Computed values

| Formula | Space group | System | Theory | Remark | Highest optical phonon frequency at Γ [1/cm] |
|---|---|---|---|---|---|
| monoclinic indium digermanate | - | (001) biaxial strain, ε = +1.5% | r²SCAN+D3(BJ) | without LO-TO splitting | 1013 |
| Ba3Mg2Cu2P4 | P-3m1 | - | MACE-MPA-0 (machine-learned potential) | without LO-TO splitting | 300 |
| cubic lanthanum oxide fluoride | F-43m | - | optB88-vdW | without LO-TO splitting | 358 |
| tetragonal Ag2GeMgSe4 | I-42m | keeping the MgAg2SnSe4 lattice | MACE-MPA-0 (machine-learned potential) | without LO-TO splitting | 238 |